Calculated properties

formula & symmetry & method & result & experiment \\
\hline
KCuAu2S2 & C2/m & r2SCAN & mass density 6.06 g/cm³; cohesion energy 3.43 eV/atom & - \\
Ce3Al2Si4 & Amm2 & PBE & mass density 5.17 g/cm³; decomposition energy ΔEd (compound minus competing phases) 0 meV per atom; cohesion energy 4.85 eV/atom; DOS at the Fermi level 1.76 per eV per atom & - \\
Li5Mn2CoP2H6 & C2/m & r2SCAN & mass density 2.65 g/cm³; cohesion energy 2.98 eV/atom & - \\
KSnAs & P6_3mc & PBE & mass density 3.90 g/cm³; decomposition energy ΔEd (compound minus competing phases) 19 meV per atom; cohesion energy 2.72 eV/atom & - \\
chalcopyrite BeCN2 & - & r2SCAN & mass density 3.34 g/cm³; decomposition energy ΔEd (compound minus competing phases) 69 meV per atom; cohesion energy 5.71 eV/atom & - \\
CrRuF8 & P-1 & r2SCAN+rVV10 & mass density 4.27 g/cm³; decomposition energy ΔEd (compound minus competing phases) 96 meV per atom; cohesion energy 4.08 eV/atom & - \\
CoMnO2 & Pna2_1 & r2SCAN+U & mass density 4.80 g/cm³; decomposition energy ΔEd (compound minus competing phases) 17 meV per atom & - \\
Cs4CaNi3F12 & R-3m & r2SCAN+U & mass density 4.82 g/cm³; decomposition energy ΔEd (compound minus competing phases) -12 meV per atom & - \\
CuFeCl6 & P2/m & r2SCAN+rVV10 & mass density 3.07 g/cm³; decomposition energy ΔEd (compound minus competing phases) 31 meV per atom; cohesion energy 2.99 eV/atom & - \\
Cs2MoICl5 & C2/m & r2SCAN+U+rVV10 & mass density 4.01 g/cm³; decomposition energy ΔEd (compound minus competing phases) 72 meV per atom & - \\
LiBiO2 & Cc & r2SCAN+rVV10 & mass density 7.17 g/cm³; cohesion energy 4.05 eV/atom & - \\
RbCrI3 & P63/mmc & PBE & mass density 4.37 g/cm³; decomposition energy ΔEd (compound minus competing phases) 77 meV per atom; cohesion energy 2.53 eV/atom; DOS at the Fermi level 0.53 per eV per atom & - \\
Pb(OH)3 & P1 & r2SCAN & mass density 5.91 g/cm³; decomposition energy ΔEd (compound minus competing phases) 9 meV per atom; cohesion energy 3.68 eV/atom & - \\
MnVF5 & C2/c & r2SCAN+U & mass density 3.65 g/cm³ & - \\
Li2CdGeS4 & Pmn21 & r2SCAN+rVV10 & mass density 3.24 g/cm³; decomposition energy ΔEd (compound minus competing phases) -11 meV per atom; cohesion energy 3.61 eV/atom & - \\
WO2Cl2 & Pnma & r2SCAN+rVV10 & mass density 4.62 g/cm³; decomposition energy ΔEd (compound minus competing phases) -18 meV per atom; cohesion energy 5.16 eV/atom & WO2Cl2 (orthorhombic): density = 4.67 g/cm³ (298 K) \\
AlPO4 & C2 & r2SCAN & mass density 1.96 g/cm³; cohesion energy 5.90 eV/atom & AlPO4 (phase not stated): density = 2566 kg/m³, or 2.566 g/cm³ (298 K) \\
Ba2SrUO6 & R-3 & r2SCAN & mass density 6.63 g/cm³; decomposition energy ΔEd (compound minus competing phases) 7 meV per atom; cohesion energy 6.18 eV/atom & - \\
Na3ScCl6 & P21/c & r2SCAN+rVV10 & mass density 2.37 g/cm³; decomposition energy ΔEd (compound minus competing phases) -5 meV per atom; cohesion energy 3.85 eV/atom & - \\
Tb2O2Se & P-3m1 & PBE & mass density 7.99 g/cm³; decomposition energy ΔEd (compound minus competing phases) -87 meV per atom & - \\
B2 YbIn & - & r2SCAN & mass density 8.91 g/cm³; decomposition energy ΔEd (compound minus competing phases) -87 meV per atom; cohesion energy 2.83 eV/atom; DOS at the Fermi level 0.77 per eV per atom & - \\
YCo2B2 & I4/mmm & r2SCAN & mass density 6.45 g/cm³; cohesion energy 5.72 eV/atom; DOS at the Fermi level 0.30 per eV per atom & - \\
HfIr2B2 & Cc & r2SCAN & mass density 16.22 g/cm³; decomposition energy ΔEd (compound minus competing phases) 37 meV per atom; cohesion energy 7.35 eV/atom & - \\
Ba4PbBiO8 & Cmmm & r2SCAN & mass density 7.18 g/cm³; decomposition energy ΔEd (compound minus competing phases) 5 meV per atom; cohesion energy 4.79 eV/atom; DOS at the Fermi level 0.12 per eV per atom & - \\
TaRe & Pm-3m & r2SCAN & mass density 18.84 g/cm³; cohesion energy 8.26 eV/atom; DOS at the Fermi level 0.21 per eV per atom & - \\
NaAl(PO4)F & C2/c & r2SCAN & mass density 3.32 g/cm³; decomposition energy ΔEd (compound minus competing phases) -22 meV per atom; cohesion energy 5.48 eV/atom & density = 3.29 g/cm³ (lacroixite, monoclinic) \\
CoMnSi2N4 & Pc & r2SCAN & mass density 4.51 g/cm³; decomposition energy ΔEd (compound minus competing phases) 25 meV per atom; cohesion energy 5.43 eV/atom & - \\
Te & Cmmm & PBE & mass density 6.47 g/cm³; cohesion energy 2.37 eV/atom; DOS at the Fermi level 0.59 per eV per atom & Te (P3121): cohesive energy = 196.73 kJ/mol (atomisation enthalpy at 298 K); Te (hexagonal chains, P3121): density = 6.25 g/cm³ (298 K) \\
Mg2AuIn2 & I4/mmm & PBE & mass density 7.05 g/cm³; decomposition energy ΔEd (compound minus competing phases) 33 meV per atom; cohesion energy 2.41 eV/atom; DOS at the Fermi level 0.42 per eV per atom & - \\
Ce2TiN3 & Immm & PBE & mass density 7.11 g/cm³; cohesion energy 6.42 eV/atom; DOS at the Fermi level 1.09 per eV per atom & - \\
EuRh2Si2 & I4/mmm & r2SCAN & mass density 8.05 g/cm³; decomposition energy ΔEd (compound minus competing phases) -108 meV per atom; cohesion energy 5.55 eV/atom; DOS at the Fermi level 0.53 per eV per atom & - \\
CsCl-type TlBr & Pm-3m & r2SCAN & mass density 7.39 g/cm³; decomposition energy ΔEd (compound minus competing phases) -179 meV per atom; cohesion energy 2.68 eV/atom & density = 7.56 g/cm³ (cubic, 298 K), cohesive energy = 2.4 eV per atom \\